First-principles data

gas-phase reaction CoCp(CO) + HOSiH2OSiH2OH → CoH(OSiH2OSiH2OH)Cp(CO), second reactant: a molecular model of a pair of neighbouring silanols; surface modeled: silica; PW6B95-D3(BJ)//ωB97X-D3(BJ) (remark: not checked against measurements); enthalpy of reaction at 298 K: 16.9 kJ/mol
amorphous In-Ga oxide (In:Ga = 1:1), O atom (bonded to 3 In and 1 Ga at 2.11 to 2.22 Å), defect-free, quenched sample 2; r2SCAN with semicore states (remark: such values missed their lab check; a learned potential made the glass); electric quadrupole coupling constant C_Q of the O-17 nucleus: 3.67 MHz
aqueous H2O2 oxidation of the Si-C bond in a SiF3-CH3 cluster representing low-k SiCOH, 3 further explicit waters, etchant at 1 mol/L, multistep oxidation; LC-ωPBE-D3(BJ)/SMD//B3LYP-D4 (remark: this method missed its lab check); Gibbs free energy barrier at 25 °C (largest rise from the reactants or any preceding minimum): 163.1 kJ/mol; log10 k (Eyring, per bond, k in s⁻¹, 25 °C, 1 M etchant): -15.8
non-crystalline SiO2 with 4.1 surface OH groups per square nanometer, reaction O-H* + MoCl5 → O-MoCl4* + HCl at a full inhibitor layer of phenylphosphonic acid (bound by PhPO3H2 + OH* → PC6H6O3* + H2O; 3.4 per nm²), less one molecule per cell,, 1.45 nm² cell; HSE06-D3(BJ)//r2SCAN+rVV10 (remark: not checked against measurements; one patch of a glass that a learned potential made; the slab has a lower form); E(separated products) − E(separated reactants): -0.05 eV
cubic InP (indium monophosphide) in No. 216, 90° Shockley partial dislocation, Burgers vector 1/6⟨112⟩, line along ⟨110⟩, glide plane (111), core structure: glide set, with the single-period reconstruction, dipole array with cores 20 Å apart; r²SCAN (remark: not checked against measurements); minimum In-P bond length in the P core: 2.50 angstrom; largest In–P bond distance at the P core: 2.72 angstrom; d_P-P (P core): 2.24 angstrom
indium zinc oxide (amorphous, 1 In per 3 Zn), In atom (bonded to 6 O; to 5 O without the defect; 2.68 Å from the defect) at interstitial H (charge -1; as a hydroxyl; nearest metals Zn at 2.3 Å, Zn at 2.4 Å, In at 2.7 Å, Zn at 2.7 Å and Zn at 2.8 Å); r²SCAN (remark: not checked against measurements; a learned potential made the glass; it may ionize in a larger cell; metals trap two of the electrons, and in HSE06 such forms are almost never as stable as charge +1; without the cell's charged background, about 0.2 eV higher per unit of positive charge; with the core hole its sign may differ); ΔEB(In 1s, initial state) with respect to the pristine-film In average: -0.27 eV; initial-state indium 1s core-electron binding energy minus that of the same atom without the defect: -0.23 eV
Se(CF3)⁻ + H dissociation channel of electron attachment to an isolated SeH(CF3) molecule; r2SCAN-D4//ωB97X-D3(BJ) (remark: not checked against measurements); thermochemical reaction threshold ΔE(0 K): 0.37 eV
indium gallium oxide (amorphous, 3 In per 1 Ga), O atom (neighbours In at 2.12 Å (which has 6 O), In at 2.17 Å (5 O), In at 2.26 Å (6 O), In at 2.27 Å (5 O); 2.76 Å from the defect) at an O vacancy (charge +2; the missing O was bonded to 2 In and 1 Ga; nearest metals In at 2.4 Å, In at 2.5 Å, Ga at 3.0 Å, In at 3.2 Å and Ga at 3.4 Å); HSE06 on r2SCAN geometries (remark: such values missed their lab check; a learned potential made the glass); electric quadrupole coupling constant C_Q of the O-17 nucleus: 2.59 MHz; ηQ: 0.67
oxidation of the Ge–Si bond in Ge(SiH3)(OH)2-SiH3 (a cluster model of SiGe) by aqueous H2O2 in the presence of NH3, 3 further explicit waters, etchant at 1 mol/L, its parts already together, multistep oxidation; LC-ωPBE-D3(BJ)/SMD//B3LYP-D4 (remark: this method missed its lab check; ωB97M-V's barriers for Ge and SiGe are far above those from measured etch rates); Gibbs free energy barrier at 25 °C (largest rise from the reactants or any preceding minimum): 106.9 kJ/mol; decadic logarithm of the Eyring–Polanyi rate per bond in s⁻¹ at 25 °C with the pre-formed etchant complex at 1 mol dm⁻³: -5.9
native oxide of tungsten, modeled as amorphous WO3 with 4.1 OH per nm², reaction [C4H12NSi]H* + Hf(NMe2)4 → [C4H12NSi]Hf(NMe2)3* + HNMe2 (Hf(NMe2)4 = tetrakis(dimethylamido)hafnium) at a full inhibitor layer of bis(dimethylamino)dimethylsilane (bound by SiMe2(NMe2)2 + 2 H* → SiC4H13N* + C2H7N; 2.0 per nm²), 1.46 nm² cell; ωB97M-V//r2SCAN+rVV10 (remark: not checked against measurements; a structure isn't fully relaxed; from a constrained structure, not a true saddle; one patch of a glass that a learned potential made; other bonds change too; the reference layer relaxed to a lower form); energy of the transition state with respect to the separated reactants: 0.48 eV
(OH + H)/Si(100)-(2×1) (one pair per dimer, all OH on one side of the row), Al atom (in C2H6Al; bonded to 2 C, and to 2 O of the surface) of reacted AlMe3 (split into C2H7AlO (with OH from the slab, on O) and CH3 (on Si)), coverage 0.85 per nm²; HSE06 ΔSCF on r2SCAN+rVV10 geometries (remark: not checked against measurements; other products may be lower); binding-energy shift ΔEB of the Al 2p3/2 level relative to Al with 3 C neighbors in gaseous Me3Al: -1.76 eV
amorphous multicomponent oxide with In, Ga and Zn cations in a mole ratio of 3:2:1, metal atom (of those within 4 Å) whose 1s level changes most at interstitial H (charge +1); HSE06 ΔSCF on r2SCAN geometries (remark: not checked against measurements; a learned potential made the glass; without the cell's charged background, about 0.2 eV higher per unit of positive charge; some sites include a lasting rearrangement of the glass); mean shift in In 3d core-electron binding energy (ΔCEBE) across 4 sites where the atom is indium, measured from that element's average in the defect-free film: 0.29 eV; minimum In 3d core-level binding-energy shift over 4 In sites (relative to the In mean in the defect-free film): 0.03 eV; XPS binding-energy shift of In 3d from the indium average in the defect-free film (highest value among 4 sites where the probed atom is In): 0.72 eV
t-ZrO2 (P42/nmc), clamped to the polar phase's (011) plane at -3% biaxial strain, in its own lowest orientation; GGA-PBEsol (remark: not checked against measurements); minimum pseudocubic lattice parameter: 5.059 angstrom; median of the three pseudocubic lattice parameters: 5.099 angstrom; longest pseudocubic lattice constant: 5.181 angstrom
bare, unpassivated (0001) surface of the α polymorph of Al2O3, surface Al atom (bonded to 3 O, and to Cl of the adsorbate; 0.4 Å above the adsorbate-free surface's top heavy atom; one of 2 alike) beside the adsorbed product of the step HfCl4 → HfCl3* + Cl*, coverage 0.73 per nm²; r2SCAN ΔSCF on r2SCAN+rVV10 geometries (remark: its lab check passed, but had no case like this; its calibration, in a metal, may not carry over; the product may have lower forms); Al 2p3/2 BE (vs. E_vac of the adsorbate-free surface, one-point calibration to experiment): 78.72 eV
surface dissociation step SiHF* + * → SiF* + H* on Co/Si-terminated CoSi(100); optB88-vdW//rev-vdW-DF2 (remark: not checked against measurements); ΔrE for separately adsorbed species: 0.19 eV
Ge-Ge bond cleavage in Ge(GeH3)3-GeH3 (a cluster model of germanium) by OH⁻ in aqueous solution, 3 further explicit waters, etchant at 1 mol/L, direct path with no adduct; ωB97M-V/C-PCM//B3LYP-D4 (remark: this method missed its lab check; ωB97M-V's barriers for Ge and SiGe are far above those from measured etch rates); Gibbs free energy barrier at 25 °C (largest rise from the reactants or any preceding minimum): 115.1 kJ/mol; log10 k (Eyring, per bond, k in s⁻¹, 25 °C, 1 M etchant): -7.4